{"formula": "Ba5La3Ga4O16", "sg": "P1", "xc": "DFT (r2SCAN)", "nearest neighbours (Ga–O) [Å]": 1.82, "nearest neighbours (La–O) [Å]": 2.37, "nearest neighbours (Ba–O) [Å]": 2.52}
{"formula": "Br3 Cl1 Pd1 Rb2", "sg": "Amm2", "xc": "r2SCAN+rVV10", "nearest neighbours (Pd–Cl) [Å]": 2.34, "nearest neighbours (Pd–Br) [Å]": 2.44, "nearest neighbours (Rb–Cl) [Å]": 3.31}
{"formula": "Rb2PbMnI6", "sg": "R-3", "xc": "r2SCAN+U+rVV10", "nearest neighbours (Mn–I) [Å]": 2.91, "nearest neighbours (Pb–I) [Å]": 3.19, "nearest neighbours (Rb–I) [Å]": 3.62}
{"formula": "Hf1 Zn1", "sg": "Cmcm", "xc": "DFT (r2SCAN)", "nearest neighbours (Zn–Zn) [Å]": 2.52, "nearest neighbours (Hf–Zn) [Å]": 2.83}
{"formula": "Am3 N4 Y1", "sg": "Cmmm", "xc": "DFT (r2SCAN)", "nearest neighbours (Y–N) [Å]": 2.47, "nearest neighbours (Am–N) [Å]": 2.48}
{"formula": "Al4 Rh5 Ta1", "sg": "P4/mmm", "xc": "DFT (r2SCAN)", "nearest neighbours (Rh–Al) [Å]": 2.55, "nearest neighbours (Ta–Rh) [Å]": 2.81}
{"formula": "In1 Pt8 Rh4", "sg": "C2/m", "xc": "DFT (r2SCAN)", "nearest neighbours (Rh–Pt) [Å]": 2.71, "nearest neighbours (Pt–Pt) [Å]": 2.75, "nearest neighbours (Pt–In) [Å]": 2.78}
{"formula": "Ba3 O6 Te1", "sg": "P21/c", "xc": "DFT (r2SCAN)", "nearest neighbours (Te–O) [Å]": 1.94, "nearest neighbours (Ba–O) [Å]": 2.55}
{"formula": "Au1 Mg3 Pt1", "sg": "Fmmm", "xc": "DFT (r2SCAN)", "nearest neighbours (Au–Au) [Å]": 2.65, "nearest neighbours (Mg–Pt) [Å]": 2.68}
{"formula": "Ba1 Ga1 In1", "sg": "P-6m2", "xc": "DFT (r2SCAN)", "nearest neighbours (In–Ga) [Å]": 2.69, "nearest neighbours (Ba–In) [Å]": 3.75}
{"formula": "C15H9BrN2O3S", "sg": "P-1", "xc": "r2SCAN+rVV10", "nearest neighbours (C–Br) [Å]": 1.89}
{"formula": "Ca2 Cr1 O6 Ti1", "sg": "P21/c", "xc": "r2SCAN+U", "nearest neighbours (Cr–O) [Å]": 1.88, "nearest neighbours (Ti–O) [Å]": 1.93, "nearest neighbours (Ca–O) [Å]": 2.34}
{"formula": "Ba7 Ge3 N2", "sg": "Cmmm", "xc": "DFT (r2SCAN)", "nearest neighbours (Ba–N) [Å]": 2.51, "nearest neighbours (Ge–Ge) [Å]": 3.11, "nearest neighbours (Ba–Ge) [Å]": 3.45}
{"formula": "Cu3Au-type Pt3Cd", "xc": "DFT (r2SCAN)", "nearest neighbours (Pt–Cd) [Å]": 2.83, "nearest neighbours (Pt–Pt) [Å]": 2.83}
{"formula": "Br6 In1 Na1 Rb2", "sg": "I4/m", "xc": "r2SCAN+rVV10", "nearest neighbours (In–Br) [Å]": 2.67, "nearest neighbours (Na–Br) [Å]": 2.84, "nearest neighbours (Rb–Br) [Å]": 3.49}
{"formula": "Ba1 Ni1 Sb1", "sg": "P213", "xc": "r2SCAN+rVV10", "nearest neighbours (Ni–Sb) [Å]": 2.47, "nearest neighbours (Ba–Ni) [Å]": 3.18}
{"formula": "F6 Na2 Np1", "sg": "C2", "xc": "DFT (r2SCAN)", "nearest neighbours (Np–F) [Å]": 2.19, "nearest neighbours (Na–F) [Å]": 2.26}
{"formula": "Cu4 Dy1 In1", "sg": "F-43m", "xc": "DFT (r2SCAN)", "nearest neighbours (Cu–Cu) [Å]": 2.52, "nearest neighbours (Cu–In) [Å]": 2.97, "nearest neighbours (Dy–Cu) [Å]": 2.97}
{"formula": "C8H12N2O6", "sg": "P21/c", "xc": "r2SCAN+rVV10", "nearest neighbours (H–N) [Å]": 1.02, "nearest neighbours (C–H) [Å]": 1.09, "nearest neighbours (C–O) [Å]": 1.21}
{"formula": "Cu1 Ga6 Rh5", "sg": "Immm", "xc": "DFT (r2SCAN)", "nearest neighbours (Cu–Ga) [Å]": 2.58, "nearest neighbours (Rh–Ga) [Å]": 2.58}
{"formula": "Cs6 H5 I1", "sg": "C2/m", "xc": "r2SCAN+rVV10", "nearest neighbours (Cs–H) [Å]": 2.96, "nearest neighbours (Cs–I) [Å]": 3.65}
{"formula": "Ge3 S2 Se1 Y6", "sg": "C2/m", "xc": "DFT (r2SCAN)", "nearest neighbours (Y–Ge) [Å]": 2.84, "nearest neighbours (Y–S) [Å]": 2.89, "nearest neighbours (Y–Se) [Å]": 2.94}
{"formula": "SrPt3Si2", "sg": "P63/mmc", "xc": "DFT (r2SCAN)", "nearest neighbours (Pt–Si) [Å]": 2.42, "nearest neighbours (Sr–Pt) [Å]": 3.34}
{"formula": "Mo1 Na2 O6 Re1", "sg": "P21/c", "xc": "r2SCAN+U", "nearest neighbours (Re–O) [Å]": 1.88, "nearest neighbours (Mo–O) [Å]": 2.03, "nearest neighbours (Na–O) [Å]": 2.40}